Calculated properties

formula	symmetry	case	functional	result
VAlF₅	Immm	-	DFT-PBEsol	cell volume per atom 11.8 Å3/atom
Mg3Zn8Al	R3m	Ca substituting for Mg (next to 1 Al, 3 Mg and 12 Zn), 16.7% Ca	DFT-HSE06	density of states N(E) averaged over approximately E_F ± 0.4 eV 0.288 states/eV per atom
TiGeN₂O(010)	Cc	12.0 Å film	DFT-PBEsol	CBM depth below vacuum 3.33 eV
TiPtCuAl	F-43m	(110) surface, 4.3 Å film	r²SCAN+SOC	calculated electronic band gap 0.00 eV